1. Mo₂SeTe₃ (space group P3m1, No. 156): PBEsol (remark: doubtful: it includes the strain energy of another functional's geometry) heat of formation -0.39 eV/atom
2. TiWO₅ (space group Cc, No. 9): vdW-DF heat of formation -2.71 eV/atom
3. Hf₅CN₄ (space group R3̄m, No. 166): PBE (remark: doubtful: it includes the strain energy of another functional's geometry) heat of formation -1.62 eV/atom
4. sodium hexafluoroindate (space group Fm3̄m, No. 225): PBEsol heat of formation -2.56 eV/atom
5. AuBi₃ (space group Fm3̄m, No. 225): LDA heat of formation 0.17 eV/atom
6. BST50 (space group P4mm, No. 99): PW91 (remark: doubtful: it includes the strain energy of another functional's geometry) heat of formation -3.15 eV/atom
7. Si2GeSn (space group P3m1): r2SCAN (remark: doubtful: it includes the strain energy of another functional's geometry) heat of formation 0.13 eV/atom
8. NiCuIn (space group P3m1, No. 156): PBEsol (remark: doubtful: it includes the strain energy of another functional's geometry) heat of formation -0.03 eV/atom
9. TaWCrC (space group P3m1, No. 156): PBE heat of formation 0.02 eV/atom
10. Sn₂TiS₃Se₃ (space group P3m1, No. 156): LDA heat of formation -0.67 eV/atom
11. B20-type manganese monogermanide: PBEsol heat of formation -0.19 eV/atom
12. MgCdZn2Se4 (space group Pm): PBE heat of formation -0.80 eV/atom